Simulation summary

## CCO(a) → C2(a) + O(a) on the Ru(0001) surface with a preadsorbed oxygen density of 13.8 atoms/nm², 1.02 nm² cell
harmonic transition-state theory on optB88-vdW//rev-vdW-DF2 results
remark: the same calculation in rev-vdW-DF2 missed its lab check on clean surfaces' barriers
log10 of the forward rate constant in s⁻¹ (200 °C): -34.6
log10 of the forward rate constant in s⁻¹ (300 °C): -26.5
log10 of the forward rate constant in s⁻¹ (400 °C): -20.7
log10 of the backward rate constant in s⁻¹ (300 °C, per site at unit coverages): 6.5

## O at a subsurface interstitial site of the Ni/Si-terminated NiSi(111) surface, axes b < a < c, the most weakly bound atom of an adsorbed layer of 10.4 O atoms/nm² (8 per cell), with the others left on the surface, most stable site 2.15 to 4.3 Å deep
r²SCAN+rVV10 on rescaled rev-vdW-DF2 geometries results
remark: the same calculation in rev-vdW-DF2 missed its lab check on pure metals; the layer reconstructs the surface, and other reconstructions may be lower
energy relative to O on the surface: 2.66 eV

## cubic TiN (#225), [011] step on the (100) surface, unreconstructed, one layer high, from the vicinal (7 -1 1) surface with terraces 10.4 Å wide, lowest-energy edge termination in PBEsol at midway chemical potentials, whose least coordinated atom is N with 3 neighbours, with 0.5 more N atoms per period than the crystal and its terraces would have
RPBE on rescaled PBEsol geometries results
remark: the same calculation in r2SCAN+rVV10 missed its lab check
step formation energy per period (chemical potentials midway between the pure elements' limits): 844 meV
step formation energy per length (chemical potentials midway between the pure elements' limits): 279.0 meV/Å
step formation energy per period (Ti-rich, at pure Ti's chemical potential): 1612 meV
step formation energy per period (N-rich, at pure N's chemical potential): 77 meV

## reaction of NbCl₅ with HI to form NbCl₄I and HCl in the gas phase
ωB97X-D3(BJ) results
Nb-Cl distance (reacting bond in the first reactant): 2.30 Å
Nb-Cl Mayer bond order (reacting bond in the first reactant): 1.13
Hirshfeld charge on the Nb in the first reactant: 0.74 e
H-I distance (reacting bond in the second reactant): 1.61 Å
H-I Mayer bond order (reacting bond in the second reactant): 0.99

## rhombohedral Pd₃Tl₂Se₂ (#166), r2SCAN structure
r²SCAN with spin–orbit coupling results
ballistic conductance per area (across the (0001) plane): 0.275 ×10¹⁵ S/m²
ballistic conductance per area (across the (10-10) plane): 0.298 ×10¹⁵ S/m²
ballistic conductance per area (across the (11-20) plane): 0.302 ×10¹⁵ S/m²
ballistic conductance per area (across the (10-11) plane): 0.286 ×10¹⁵ S/m²

## gaseous Si(OH), name: hydroxosilicon
binary-encounter-Bethe (BEB) theory on Hartree-Fock orbitals with an ωB97M-V threshold results
remark: not checked against measurements
total electron-impact ionization cross section at 8 eV: 0.315 Å²
total electron-impact ionization cross section at 10 eV: 0.809 Å²
total electron-impact ionization cross section at 12 eV: 1.27 Å²
total electron-impact ionization cross section at 15 eV: 2.02 Å²
total electron-impact ionization cross section at 20 eV: 3.18 Å²
total electron-impact ionization cross section at 30 eV: 4.64 Å²

## a free-standing (001) film of 6 cation layers cut from polar orthorhombic (Pca21) ZrO2, polar axis c, 1×2 cell, with 2 × (OH⁻ added on the positive face and H⁺ added on the negative face), doped with 1 Ge for Zr per 53 Å² cell, dopants in the outermost cation layer at the polarization's positive face
PBEsol on r²SCAN+rVV10 geometries results
remark: the same calculation in r2SCAN+rVV10 missed its lab check
segregation energy from the film's middle (negative if favorable): -1.048 eV per Ge

## reaction Al(CH3)3* → Al(CH3)2* + CH3* on Al/Ni-terminated NiAl(110) precovered with 5.3 CH3 per nm², 0.94 nm² cell
rev-vdW-DF2 results
remark: this method missed its lab check on clean surfaces' barriers; the saddle has no imaginary mode on a rigid slab
activation barrier from the adsorbed reactant: 0.16 eV
energy of the transition state relative to the gas-phase reactant: -0.78 eV
energy of the transition state less that on the clean surface, both relative to the gas: 0.01 eV

## single B_Si defect 0.4 Å beneath the Si-terminated ZrSi₂(021) surface, axes c < a < b, B relaxes off the site
BEEF-vdW on rescaled rev-vdW-DF2 geometries results
remark: the same calculation in rev-vdW-DF2 missed its lab check on pure metals
substitution energy (B taken from gaseous BH3 minus 3/2 H2, Si returned to solid Si): 0.34 eV
segregation energy (from the like site 5.3 Å deep, negative if this site is favored): -0.62 eV

## fcc Cu(111) / 1 atomic plane of bcc Ta(110) / fcc Cu(111) junction, listed from the bottom up, matched at 14:10:14 surface cells, strained by up to 2.1%, each crystal's close-packed rows turned from the last one's by 9° then 9°, the two leads aligned
r²SCAN + Landauer transport results
remark: this method missed its lab check on sharp joins of pure metals; an idealized interface; a layer is distorted or partly rebuilt; a lower structure may exist
specific resistance: 0.983 fΩ m²
mean electron reflection probability: 52.3 %
Landauer conductance per area: 0.5324 ×10¹⁵ S/m²

## wurtzite AlN with Zn on 4.17% of the cation sites and Zr on 4.17% of the cation sites, stress-free, one quasi-random Al44Zn2Zr2N48 cell
r²SCAN+rVV10 results
remark: this method missed its lab check
electromechanical coupling kt²: 8.0 %

## the reaction SiH4* → SiH3* + H* on Mo(110) precovered with 10.7 F per nm², 1.12 nm² cell
r²SCAN+rVV10//rev-vdW-DF2 results
remark: the same calculation in rev-vdW-DF2 missed its lab check on clean surfaces' barriers; the layer rearranges into a higher form than its reference, and a lower one may exist; an adsorbed state may be short-lived; the layer has a lower arrangement that the search missed; the top lies below the separated reactants or products
reverse activation barrier from the separately adsorbed products: 0.90 eV